Computed values

Within DD-RSH-CAM, SrCaMgAsBi (Cmc2₁) is found to have a calculated E_g (direct) of 1.258 eV.

Within PET-OMAD-S (machine-learned potential), HfIrAg₂ (P4/mmm) is found to have a C44 of 64.22 GPa, a Poisson's ratio (Hill) of 0.351, a longitudinal wave velocity of the polycrystalline aggregate of 4.138 km/s, a polycrystalline shear wave velocity of 1.983 km/s and an elastic Debye temperature θ_D of 260.5 K.

LuTaC₂ (R3̄m) was studied in LDA, where its cell volume per atom equals 12 A^3/atom.

MgZn₂AsClI₂ (Pm) was studied in BEEF-vdW, where its cell volume per atom equals 33 A^3/atom.

Within r²SCAN+rVV10, Sn₃GeS₆Se₂ (P3m1) is found to have a hole effective mass m_h* harmonically averaged over directions of 0.524 m_e.

Within PBEsol, Pd2Fe7 (P-31m) (remark: doubtful: the cells may be in different spin or electronic states, so their differences needn't come from the stated change; without LO-TO splitting) is found to have a highest phonon wavenumber at q = 0 (without LO–TO splitting) of 291 1/cm.

NiCuSb₂ (P3̄m1) ((112̄0)-plane biaxial strain: -1%) was studied in TPSS, where its near-Fermi-level density of states (DOS, window half-width ≈ 0.2 eV) equals 0.376 states/eV per atom and its average band velocity magnitude at E_F equals 7.456 10⁵ m/s.

W2Zr2S7Se (P3m1) was studied in TM, where its near-Fermi-level density of states (DOS, window half-width ≈ 0.4 eV) equals 0.269 states/eV per atom.

CsRbLi₄Sb₂ (Pmm2) was studied in PBEsol (remark: doubtful), where its static dielectric constant κ equals 12.

Within HSE06, Hf₄AlAsN₂ (P6̄m2) is found to have a near-Fermi-level density of states (DOS, window half-width ≈ 0.2 eV) of 0.260 states/eV per atom.

ScBiS₃ (R3c) was studied in BLYP, where its cell volume per atom equals 26 A^3/atom.

Within r²SCAN, Tl₂At₃ (I4₁/amd) is found to have a cell volume per atom of 43 A^3/atom.

TaAgAl (Imma) was studied in GAM, where its near-Fermi-level density of states (DOS, window half-width ≈ 0.2 eV) equals 0.551 states/eV per atom.

Within r²SCAN, Ti3TaGa2C2 (P3m1) is found to have a basal-plane resistivity due to electron-phonon scattering at room temperature of 26.25 micro-ohm cm, a phonon-limited resistivity along the c axis at room temperature of 48.48 micro-ohm cm, a λ_e-ph of 0.389 and an electronic MFP λ_e (T = 300 K) of 8.073 nm.

monoclinic Ga2S3 (Cc) (-1.5% uniaxial strain along [010], other dimensions held) was studied in HSE06, where its mean NN distance equals 2.246 Å, its smallest first-neighbour distance of gallium equals 2.200 Å and its maximum first-shell Ga–neighbour separation r_max equals 2.332 Å.

CsRb₂NaF₄ (Imm2) was studied in PBEsol, where its m_e* equals 0.50 m_e.